Computed values

compound & space group & case & theory & remark & result \\
\hline
4H-carborundum & - & ruthenium at the silicon position, 4H polytype, charge -1, spin 1/2, on the hexagonal site of Si, about Cs symmetry, nucleus: Si with 4 C at 1.86 to 1.90 Å, 3.09 Å from the atom with the most spin & r²SCAN on HSE06 geometries & - & spin density integrated over the atom's Voronoi cell 0.034 electrons \\
monoclinic HfO2 & P21/c & In on Hf's site next to Y on Hf's site, charge -1, spin 1/2, about C1 symmetry, nucleus: Hf with 7 O at 2.03 to 2.24 Å, 2.13 Å from the atom with the most spin & hybrid DFT (HSE06) & this charge is never the stable one & spin density integrated over the atom's Voronoi cell -0.010 electrons; p contribution to the site's PAW-sphere spin magnetisation -0.001 electrons; d-orbital spin population in the atom's PAW sphere -0.010 electrons \\
HfZrO4 & Pc & La on Zr's site next to Ta on Hf's site, polar orthorhombic phase, Hf and Zr in alternate (001) planes, charge +1, spin 1/2, about C1 symmetry, nucleus: La with 8 O at 2.29 to 2.88 Å, part of the defect, 2.32 Å from the atom with the most spin & r²SCAN on HSE06 geometries & a lower, rearranged state exists & spin density integrated over the atom's Voronoi cell 0.033 electrons \\
A-lanthanum sesquioxide & - & zinc at the lanthanum position, charge 0, spin 1/2, about Cs symmetry, nucleus: La with 7 O at 2.32 to 2.84 Å, 5.28 Å from the atom with the most spin, mean of 2 alike & DD-PBE0 on HSE06 geometries & a lower, rearranged state exists & spin density integrated over the atom's Voronoi cell 0.000 electrons \\
diamond cubic elemental silicon & Fd$\bar{3}$m & defect pair of a gallium substitutional and a gold substitutional, charge +1, spin 1/2, about Cs symmetry, nucleus: Si with 4 Si at 2.36 Å, 3.78 Å from the atom with the most spin & r²SCAN on HSE06 geometries & - & spin density integrated over the atom's Voronoi cell 0.020 electrons \\